Relaxed structures from a DFT study of these cases:
- an O vacancy with added S near the interface of amorphous HfO2 on amorphous Al2O3
- an O vacancy near the interface of amorphous HfO2 on amorphous Al2O3

They can include metastable forms and reference structures, such as a clean host or a free molecule. Learned potentials proposed many of the starting structures, and made any amorphous part.

A periodic cell (Al52Hf40O157S, charge +1, net moment 1 μB), relaxed in r2SCAN:
250
Lattice="11 0 0 0 11 0 0 0 23.3476" pbc="T T T"
Al 7.79 5.739 0.009
Al 3.293 7.181 0.016
O 0.752 4.529 0.152
Hf 0.047 6.57 0.234
Hf 1.183 9.509 0.348
Hf 4.701 2.329 0.449
O 9.676 3.102 0.524
O 3.754 5.475 0.526
O 2.419 0.177 0.554
O 7.126 7.262 0.649
Hf 8.178 1.864 0.821
Hf 4.512 10.002 0.959
O 10.069 8.266 1.147
Hf 8.069 8.956 1.07
O 1.748 7.614 1.165
O 4.42 7.854 1.311
O 8.598 10.998 1.476
O 7.488 4.98 1.606
O 0.984 1.949 1.688
Hf 5.36 5.848 1.839
O 6.319 9.843 1.778
O 4.406 1.197 2.025
O 5.074 3.789 1.957
O 10.195 5.682 2.03
Hf 0.063 3.786 2.144
O 0.914 9.841 2.381
O 7.07 1.786 2.645
O 3.47 9.965 2.666
Hf 2.347 0.737 2.762
O 1.661 4.412 3
Hf 2.895 8.037 3.067
Hf 10.671 8.302 3.145
O 8.435 9.034 3.159
Hf 8.43 5.281 3.343
O 3.91 6.32 3.312
Hf 7.383 10.896 3.345
O 9.539 3.501 3.542
O 6.588 6.477 3.505
Hf 5.267 2.649 3.66
O 1.204 7.161 3.689
O 3.456 1.851 4.143
O 9.412 6.975 4.208
O 1.234 0.878 4.446
O 7.078 4.002 4.356
O 8.935 0.57 4.499
O 4.485 4.25 4.587
Hf 2.573 5.198 4.553
Hf 7.438 7.963 4.733
O 6.328 9.778 4.705
O 3.177 8.557 4.976
O 10.762 9.152 4.973
Hf 8.361 2.528 5.052
O 6.419 1.614 5.192
Hf 10.739 0.107 5.467
O 1.878 3.547 5.548
Hf 5.695 5.579 5.604
O 7.722 6.088 5.772
O 5.727 7.619 5.859
O 1.276 6.071 6.014
Hf 4.619 9.325 6.012
O 4.168 0.313 6.081
Hf 2.597 1.653 6.087
Hf 10.47 7.212 6.114
O 10.245 2.096 6.188
O 10 5.107 6.152
O 8.546 8.647 6.23
O 3.77 5.913 6.371
O 1.384 0.039 6.823
O 8.064 3.191 6.925
O 4.328 2.894 7.01
Hf 0.602 4.158 6.972
Hf 5.633 1.32 7.191
O 0.879 8.218 7.327
O 9.866 10.639 7.41
O 6.223 5.07 7.521
Hf 8.362 5.129 7.489
O 7.693 0.838 7.568
Hf 2.559 6.966 7.561
Hf 7.885 9.845 7.616
O 5.841 10.165 7.685
O 1.545 2.458 7.805
O 9.527 6.962 7.891
O 3.659 8.726 7.856
Hf 9.405 1.79 8.08
Hf 0.618 9.953 8.344
O 10.057 3.799 8.42
O 1.383 5.439 8.384
O 3.828 0.88 8.599
Hf 4.824 4.095 8.633
O 5.994 2.47 8.973
O 3.953 5.978 9.145
O 10.944 0.827 9.381
O 8.364 9.221 9.402
Hf 4.29 10.069 9.374
Hf 2.168 1.711 9.586
O 3.083 3.587 9.618
O 8.399 5.464 9.559
O 2.098 10.401 9.7
Hf 9.409 7.349 9.888
O 5.75 8.489 9.948
O 10.975 8.703 9.934
O 8.833 2.199 10.026
O 2.223 7.341 10.136
Hf 2.053 5.243 10.238
O 5.879 0.031 10.405
Hf 9.613 4.031 10.431
O 0.752 3.685 10.492
Hf 4.368 7.292 10.686
Hf 5.63 2.047 10.923
O 5.329 4.094 10.913
O 10.628 6.024 10.954
Hf 7.194 9.636 11.079
O 3.706 1.557 11.175
O 3.634 9.13 11.196
Hf 10.201 0.842 11.318
Hf 1.539 8.992 11.33
O 8.242 7.761 11.51
O 1.28 1.419 11.583
O 8.359 0.134 11.825
O 3.284 5.734 12.01
O 10.13 2.779 12.144
O 5.624 6.593 12.109
O 0.01 10.121 12.143
Al 0.889 3.117 12.2
S 7.874 4.867 12.426
Al 4.907 4.922 12.51
O 6.731 2.004 12.58
Al 2.812 1.184 12.681
Al 10.97 6.234 12.69
Al 7.133 7.21 12.809
O 1.244 7.467 12.782
O 0.91 4.769 12.964
O 6.681 9.063 12.962
O 2.174 10.474 13.266
Al 8.182 1.277 13.38
O 2.18 2.788 13.42
O 4.357 0.625 13.523
O 4.966 3.485 13.6
Al 2.726 6.652 13.558
O 9.934 0.756 13.701
O 9.611 6.059 13.762
O 3.626 8.158 13.922
Al 0.4 10.648 13.916
Al 5.619 1.77 14.061
Al 3.714 10.016 14.214
Al 9.004 4.417 14.318
O 4.46 5.721 14.335
O 7 0.508 14.513
O 8.661 2.704 14.46
Al 1.557 4.148 14.606
O 6.804 7.13 14.627
Al 6.809 9.768 14.598
Al 4.95 7.419 14.934
O 0.928 1.207 15.044
Al 10.287 2.015 15.01
O 2.017 5.885 15.033
O 10.788 3.887 15.23
O 10.832 9.603 15.219
Al 4.634 4.107 15.277
O 5.222 9.403 15.296
O 8.182 9.16 15.557
O 5.138 2.377 15.716
O 3.253 10.864 15.739
O 2.735 3.43 15.886
O 8.441 5.133 15.893
Al 8.168 7.32 15.855
Al 2.394 1.386 15.966
O 9.923 7.095 16.302
O 9.675 1.147 16.401
Al 9.244 10.371 16.396
Al 0.043 8.456 16.535
Al 10.259 5.28 16.577
O 4.228 7.195 16.565
O 5.633 4.752 16.815
Al 2.385 6.316 16.8
Al 4.32 10.264 17.058
Al 7.383 4.637 17.233
O 1.619 7.933 17.166
O 0.842 5.48 17.306
Al 5.528 2.208 17.408
O 7.23 2.815 17.439
O 7.245 7.123 17.385
Al 8.509 1.621 17.597
O 7.926 10.966 17.583
O 2.564 1.641 17.665
Al 5.515 7.529 17.742
O 10.293 9.668 17.653
O 5.327 0.552 17.809
Al 2.603 3.453 17.806
O 9.784 4.395 18.044
O 3.21 5.197 17.977
O 5.405 9.207 18.001
O 2.866 10.111 18.158
O 4.411 3.135 18.528
Al 4.907 4.935 18.524
Al 6.662 10.332 18.648
Al 2.075 8.684 18.707
O 7.607 5.118 18.936
O 1.254 3.527 18.969
Al 0.247 4.989 19.033
O 9.149 2.053 19.144
Al 2.695 0.542 19.224
O 5.314 6.558 19.156
Al 7.924 7.025 19.211
Al 10.679 10.401 19.231
O 7.515 8.912 19.433
O 0.856 0.67 19.474
Al 8.847 3.873 19.546
O 9.63 7.006 19.509
O 0.661 9.02 19.701
O 1.075 6.29 19.948
O 3.057 7.933 19.922
O 6.713 0.446 20.151
Al 0.993 2.301 20.219
O 2.745 1.971 20.323
O 5.356 4.46 20.322
Al 3.956 3.213 20.448
O 9.453 10.798 20.401
Al 8.268 1.306 20.547
Al 10.941 7.585 20.451
O 3.801 10.648 20.495
O 10.302 4.22 20.558
O 7.844 3.093 20.839
Al 2.661 6.333 20.769
Al 5.71 6.122 21.015
O 7.234 7.017 20.961
O 2.957 4.552 21.122
Al 3.973 8.905 21.135
Al 7.228 8.771 21.162
Al 5.28 0.33 21.276
O 5.074 2.271 21.452
O 5.644 9.394 21.588
Al 6.401 3.523 21.658
O 4.301 6.991 21.711
O 0.483 2.409 21.928
Al 9.539 10.647 22.144
O 0.051 8.1 22.167
O 8.501 1.055 22.322
Al 10.382 3.88 22.355
O 6.397 5.136 22.439
O 1.926 6.369 22.42
O 8.369 9.331 22.418
O 9.442 5.554 22.724
O 3.093 8.99 22.766
Al 2.5 4.589 22.908
O 0.076 10.965 22.903
O 5.157 0.431 23.05
O 2.83 2.825 23.236
Al 1.356 1.567 23.299
O 6.64 2.756 23.31

A periodic cell (Al52Hf40O157S, charge +2), relaxed in r2SCAN:
250
Lattice="11 0 0 0 11 0 0 0 23.3476" pbc="T T T"
Al 3.297 7.174 0.067
O 0.739 4.519 0.159
Hf 0.047 6.562 0.266
Hf 1.186 9.511 0.337
Hf 4.688 2.285 0.444
O 9.656 3.104 0.525
O 2.425 0.175 0.55
O 3.749 5.465 0.567
O 7.075 7.25 0.648
Hf 8.164 1.851 0.793
Hf 4.5 9.998 1.016
O 10.018 8.233 1.145
Hf 8.039 8.942 1.058
O 1.708 7.63 1.252
O 4.402 7.841 1.376
O 8.577 10.985 1.453
O 7.494 4.994 1.603
O 0.965 1.938 1.675
Hf 5.399 5.828 1.818
O 6.309 9.819 1.809
O 5.079 3.749 1.948
O 4.424 1.126 2.021
O 10.201 5.655 2.034
Hf 0.054 3.76 2.128
O 0.85 9.932 2.339
O 7.094 1.781 2.641
Hf 2.34 0.725 2.739
O 3.426 9.927 2.741
O 1.681 4.413 2.959
Hf 10.665 8.393 3.105
Hf 2.912 8 3.162
O 8.466 9.066 3.15
Hf 8.475 5.309 3.343
Hf 7.402 10.895 3.338
O 3.949 6.296 3.366
O 9.551 3.506 3.536
O 6.599 6.491 3.484
Hf 5.308 2.604 3.644
O 1.162 7.24 3.791
O 3.494 1.81 4.13
O 9.464 7.032 4.165
O 7.085 3.989 4.323
O 1.276 0.853 4.428
O 8.968 0.558 4.486
Hf 2.647 5.071 4.497
O 4.528 4.212 4.556
Hf 7.514 7.986 4.722
O 6.316 9.766 4.668
Hf 8.398 2.515 5.012
O 10.793 9.178 4.982
O 3.264 8.386 5.131
O 6.456 1.599 5.2
Hf 10.777 0.128 5.459
O 1.887 3.497 5.517
Hf 5.81 5.572 5.457
O 7.847 6.045 5.599
O 5.81 7.579 5.883
O 1.529 6.064 6.019
Hf 10.746 7.234 6.001
Hf 4.728 9.324 6.036
Hf 2.639 1.624 6.056
O 10.362 2.088 6.121
O 10.229 5.17 6.079
O 4.189 0.28 6.171
O 8.521 8.735 6.214
O 3.973 5.632 6.592
O 1.441 0.07 6.826
O 4.322 2.817 6.84
O 8.248 3.24 6.853
Hf 0.788 4.221 7.02
Hf 5.686 1.336 7.243
Hf 8.526 5.195 7.339
O 1.075 8.233 7.305
O 6.402 5.034 7.359
O 9.95 10.679 7.427
O 7.763 0.917 7.544
Hf 2.757 7.003 7.505
Hf 7.958 9.925 7.616
O 5.921 10.197 7.698
O 9.699 7.046 7.756
O 1.763 2.546 7.882
O 3.785 8.739 7.917
Hf 9.534 1.81 8
Hf 4.766 4.246 8.195
O 10.207 3.864 8.341
O 1.699 5.448 8.427
Hf 0.713 9.979 8.36
O 4.006 1.001 8.809
O 5.994 2.717 8.868
O 4.161 6.062 9.258
O 0.11 0.88 9.374
O 8.443 5.582 9.369
O 8.448 9.321 9.404
Hf 4.337 10.102 9.446
Hf 2.164 1.734 9.709
O 2.171 10.452 9.718
Hf 9.463 7.416 9.789
O 9.037 2.192 9.891
O 3.627 3.562 9.853
O 0.101 8.663 9.888
O 5.805 8.597 10.044
Hf 9.626 4.159 10.269
Hf 2.408 5.214 10.294
O 5.897 0.142 10.422
O 2.332 7.281 10.442
O 1.091 3.687 10.476
Hf 5.346 2.105 10.758
O 10.477 6.002 10.943
Hf 4.474 7.382 10.866
Hf 7.274 9.724 11.081
Hf 10.127 1.016 11.305
O 3.551 1.474 11.349
O 3.668 9.205 11.264
O 5.888 4.183 11.424
O 8.346 7.85 11.431
Hf 1.514 9.013 11.425
S 7.563 3.892 11.716
O 8.206 0.405 11.751
O 1.131 1.503 11.752
O 10.118 3.075 12.024
O 10.863 10.174 12.033
O 3.511 5.726 12.128
Al 0.883 3.303 12.22
O 5.908 6.752 12.229
O 6.128 1.864 12.708
Al 10.659 6.254 12.692
Al 5.216 5.243 12.834
O 0.975 7.501 12.847
Al 2.598 1.225 12.851
Al 7.466 7.353 12.927
O 0.851 4.959 13.021
O 6.964 9.158 13.004
O 2.006 10.358 13.211
Al 7.904 1.401 13.289
O 2.226 2.985 13.394
O 8.957 6.133 13.412
Al 2.444 6.569 13.545
O 9.787 0.899 13.562
O 3.996 0.645 13.847
Al 0.207 10.692 13.815
O 3.426 8.06 13.933
O 6.398 4.532 14.042
Al 8.157 4.539 14.091
Al 5.459 1.465 14.269
O 8.505 2.821 14.318
Al 3.45 9.928 14.296
O 4.404 5.696 14.455
O 6.934 0.474 14.591
Al 1.531 4.079 14.726
O 6.729 7.29 14.721
Al 6.775 9.701 14.676
O 0.849 1.185 14.834
Al 10.149 2.152 14.871
Al 4.83 7.485 14.959
O 1.973 5.815 15.112
O 10.788 3.856 15.241
O 5.082 9.412 15.178
O 10.69 9.664 15.167
Al 5.295 4.463 15.395
O 5.133 2.671 15.58
O 8.125 9.175 15.695
O 8.35 5.201 15.827
Al 8.129 7.32 15.93
O 2.939 10.651 15.864
O 2.338 3.142 16.026
Al 2.133 1.267 16.059
O 9.926 7.083 16.135
O 9.617 1.23 16.291
Al 10.199 5.196 16.417
Al 9.246 10.425 16.372
Al 0.005 8.471 16.462
O 4.23 7.221 16.617
Al 2.269 6.26 16.842
O 5.808 4.886 17.02
Al 4.208 10.245 17.101
O 1.569 7.923 17.154
Al 5.494 2.27 17.33
O 0.679 5.509 17.345
O 7.208 2.841 17.444
Al 7.608 4.684 17.41
O 5.307 0.581 17.535
O 7.298 7.097 17.501
O 7.983 0.016 17.625
Al 8.527 1.683 17.58
O 10.317 9.7 17.611
O 2.499 1.491 17.763
Al 2.509 3.332 17.812
Al 5.534 7.517 17.784
O 9.53 4.383 17.926
O 3.154 5.117 17.917
O 5.439 9.229 17.949
O 2.88 10.037 18.301
O 4.373 3.108 18.499
Al 4.843 4.931 18.56
Al 6.71 10.311 18.609
Al 2.021 8.622 18.73
O 1.112 3.514 18.932
Al 0.134 5.038 19.025
O 7.593 5.137 19.148
O 9.15 2.056 19.16
O 5.238 6.564 19.205
Al 10.63 10.369 19.229
Al 2.622 0.491 19.319
Al 7.952 7.005 19.292
O 7.539 8.9 19.445
O 9.671 6.912 19.515
O 0.791 0.631 19.556
Al 8.788 3.839 19.62
O 0.599 8.983 19.701
O 1.071 6.254 19.984
O 2.998 7.917 19.987
O 6.65 0.435 20.097
Al 0.913 2.303 20.207
O 2.671 1.992 20.329
O 5.299 4.436 20.333
O 9.395 10.76 20.393
Al 8.228 1.262 20.524
Al 3.908 3.196 20.464
Al 10.944 7.552 20.487
O 10.248 4.232 20.551
O 3.734 10.656 20.59
Al 2.643 6.32 20.823
O 7.786 3.025 20.855
Al 5.696 6.118 21.017
O 7.221 7.036 21.013
O 2.928 4.543 21.158
Al 7.21 8.786 21.167
Al 3.943 8.892 21.17
Al 5.256 0.304 21.286
O 5.024 2.245 21.472
O 5.622 9.392 21.56
Al 6.355 3.502 21.659
O 4.294 6.982 21.754
O 0.443 2.424 21.93
Al 9.533 10.636 22.138
O 0.062 8.101 22.193
O 8.478 1.03 22.307
Al 10.367 3.889 22.358
O 6.389 5.117 22.431
O 8.358 9.323 22.425
O 1.923 6.373 22.482
O 9.442 5.563 22.728
O 3.095 8.972 22.821
Al 2.496 4.576 22.943
O 0.081 10.965 22.877
O 5.18 0.388 23.068
Al 1.336 1.56 23.28
O 6.614 2.741 23.31
O 2.815 2.81 23.257
Al 7.78 5.744 23.338

A periodic cell (Al52Hf40O157S, charge +2), relaxed in r2SCAN:
250
Lattice="11 0 0 0 11 0 0 0 23.3476" pbc="T T T"
Al 3.314 7.166 0.052
O 0.758 4.525 0.157
Hf 0.068 6.57 0.219
Hf 1.181 9.501 0.39
Hf 4.7 2.322 0.469
O 9.68 3.11 0.543
O 2.423 0.172 0.57
O 3.769 5.459 0.561
O 7.11 7.267 0.665
Hf 8.184 1.859 0.839
Hf 4.535 10.002 0.973
Hf 8.105 8.942 1.114
O 1.72 7.593 1.246
O 10.091 8.246 1.157
O 4.431 7.822 1.356
O 8.578 10.977 1.475
O 7.535 4.996 1.603
O 0.973 1.934 1.688
Hf 5.422 5.829 1.822
O 6.316 9.806 1.833
O 4.46 1.155 2.031
O 5.111 3.77 1.974
Hf 0.11 3.779 2.129
O 10.298 5.744 2.08
O 0.918 9.793 2.415
Hf 2.352 0.699 2.741
O 7.143 1.785 2.699
O 3.486 9.938 2.678
O 1.731 4.366 2.988
Hf 3.011 7.996 3.11
Hf 10.82 8.082 3.114
O 8.448 9.002 3.179
Hf 8.467 5.267 3.359
O 4.057 6.298 3.41
Hf 7.361 10.855 3.366
O 9.574 3.491 3.509
O 6.661 6.495 3.499
Hf 5.28 2.614 3.677
O 1.38 6.995 3.763
O 3.445 1.813 4.102
O 9.491 6.94 4.224
O 7.09 3.974 4.319
O 8.976 0.466 4.443
O 1.253 0.787 4.419
Hf 2.572 5.176 4.543
O 4.475 4.213 4.58
Hf 7.552 7.959 4.762
Hf 8.415 2.432 4.941
O 6.478 9.762 4.873
O 3.278 8.481 5.015
O 10.874 8.984 4.955
O 6.451 1.558 5.167
Hf 5.755 5.59 5.411
Hf 10.764 10.963 5.392
O 1.873 3.519 5.527
O 7.828 6.003 5.669
O 5.835 7.575 5.889
O 4.181 0.202 6.035
Hf 2.598 1.545 6.014
O 10.294 1.948 6.065
Hf 4.67 9.251 6.12
O 10.142 5.1 6.168
O 1.394 6.062 6.18
Hf 10.491 7.151 6.183
O 8.669 8.52 6.322
O 3.93 5.755 6.582
O 4.233 2.704 6.716
O 8.221 3.111 6.82
O 1.416 10.907 6.785
Hf 0.806 4.164 7.063
Hf 5.627 1.263 7.199
O 6.289 4.868 7.252
Hf 8.376 5.016 7.355
O 9.902 10.594 7.369
O 7.726 0.829 7.543
O 0.86 8.113 7.478
Hf 7.894 9.848 7.575
Hf 2.579 6.959 7.746
O 5.87 10.157 7.74
O 1.592 2.37 7.793
O 3.731 8.672 7.95
Hf 9.501 1.727 7.956
Hf 4.548 4.21 8.018
O 9.497 6.769 8.014
Hf 0.654 9.953 8.338
O 10.173 3.806 8.356
O 2.153 5.019 8.392
O 3.819 0.807 8.537
O 5.856 2.637 8.78
O 0.036 0.775 9.345
O 8.406 9.348 9.394
O 8.125 5.279 9.542
O 4.534 5.719 9.505
Hf 4.301 10.134 9.518
Hf 2.171 1.609 9.593
O 3.54 3.231 9.603
O 2.093 10.373 9.738
O 9.02 2.135 9.889
O 2.455 7.055 9.922
Hf 9.43 7.473 9.901
O 0.041 8.642 9.995
O 5.783 8.636 10.034
Hf 9.751 4.02 10.32
O 5.858 0.196 10.424
O 1.074 3.82 10.543
Hf 2.769 4.949 10.469
Hf 5.315 2.322 10.746
Hf 4.5 7.341 10.767
S 7.365 4.501 10.905
O 10.299 5.981 10.979
Hf 7.203 9.79 11.076
O 3.614 1.254 11.173
Hf 10.16 0.955 11.271
O 3.549 9.077 11.261
O 8.227 7.863 11.448
Hf 1.458 9.055 11.444
O 1.2 1.492 11.629
O 8.263 0.365 11.765
O 4.467 3.969 11.775
O 10.143 2.924 12.005
O 10.912 10.187 12.114
Al 0.884 3.249 12.229
O 3.303 6.122 12.203
O 5.797 6.738 12.237
O 6.385 2.118 12.585
Al 2.701 1.223 12.714
Al 10.618 6.202 12.703
Al 5.013 5.253 12.843
O 0.919 7.499 12.787
Al 7.346 7.353 12.934
O 6.848 9.184 12.997
O 0.707 4.863 13.092
O 2.054 10.47 13.238
Al 8.025 1.44 13.254
O 2.198 2.921 13.393
O 8.915 6.132 13.408
O 9.817 0.916 13.602
Al 2.404 6.796 13.611
O 4.167 0.702 13.679
O 6.45 4.598 13.884
Al 0.257 10.77 13.893
Al 5.565 1.639 14.103
O 3.394 8.21 14.086
O 8.579 2.933 14.189
Al 8.182 4.636 14.172
Al 3.53 10.062 14.298
O 6.968 0.574 14.493
O 4.433 5.753 14.511
Al 6.78 9.814 14.648
Al 1.511 4.136 14.701
O 6.725 7.316 14.744
O 0.806 1.243 14.945
Al 10.164 2.207 14.902
Al 4.835 7.555 15.011
O 1.948 5.899 15.092
O 5.126 9.508 15.248
O 10.724 9.696 15.194
O 10.793 3.888 15.333
Al 5.42 4.541 15.34
O 5.222 2.755 15.497
O 8.127 9.258 15.659
O 3.053 10.857 15.817
O 8.35 5.232 15.871
O 2.375 3.246 16.013
Al 8.122 7.417 15.952
Al 2.158 1.391 16.062
O 9.914 7.133 16.15
O 9.539 1.287 16.279
Al 9.253 10.477 16.384
Al 10.213 5.243 16.457
Al 0.009 8.511 16.493
O 4.253 7.294 16.664
Al 2.278 6.313 16.842
O 5.846 4.938 17.004
Al 4.282 10.33 17.06
O 1.583 7.976 17.151
Al 5.506 2.345 17.274
O 7.223 2.893 17.447
O 0.695 5.57 17.364
O 5.341 0.668 17.534
Al 7.629 4.72 17.45
O 7.315 7.181 17.527
Al 8.506 1.709 17.615
O 10.314 9.746 17.628
O 7.998 0.034 17.662
O 2.509 1.581 17.764
Al 2.53 3.415 17.81
Al 5.553 7.597 17.826
O 3.169 5.194 17.933
O 9.552 4.436 17.964
O 5.461 9.307 17.992
O 2.913 10.102 18.237
O 4.396 3.177 18.465
Al 4.867 4.987 18.544
Al 2.072 8.687 18.711
Al 6.743 10.344 18.669
O 1.142 3.567 18.946
Al 0.156 5.077 19.044
O 9.149 2.096 19.179
O 7.615 5.184 19.175
O 5.277 6.604 19.221
Al 10.658 10.415 19.244
Al 2.658 0.54 19.286
Al 7.969 7.054 19.325
O 0.825 0.675 19.543
O 9.69 6.97 19.524
O 7.544 8.931 19.51
Al 8.815 3.882 19.652
O 0.646 9.033 19.687
O 1.093 6.296 19.984
O 3.032 7.955 19.969
O 6.678 0.472 20.135
Al 0.96 2.338 20.211
O 2.716 2.023 20.32
O 5.337 4.463 20.325
Al 3.951 3.23 20.447
O 9.432 10.801 20.42
Al 10.98 7.606 20.472
Al 8.259 1.298 20.565
O 10.28 4.269 20.57
O 3.762 10.678 20.569
Al 2.671 6.345 20.805
O 7.834 3.07 20.906
Al 5.717 6.131 21.028
O 2.956 4.563 21.143
O 7.242 7.05 21.055
Al 7.216 8.799 21.234
Al 3.952 8.921 21.177
Al 5.266 0.346 21.294
O 5.052 2.28 21.472
O 5.626 9.416 21.617
Al 6.381 3.52 21.688
O 4.306 6.996 21.747
O 0.461 2.426 21.928
O 0.084 8.124 22.182
Al 9.547 10.652 22.168
O 8.495 1.046 22.341
Al 10.377 3.883 22.371
O 6.385 5.134 22.46
O 1.942 6.375 22.463
O 8.388 9.332 22.458
O 9.453 5.561 22.745
O 3.096 8.973 22.827
Al 2.514 4.577 22.928
O 0.089 10.973 22.924
O 5.182 0.433 23.07
Al 1.339 1.553 23.292
O 6.637 2.748 23.338
O 2.822 2.813 23.257
Al 7.793 5.767 23.341
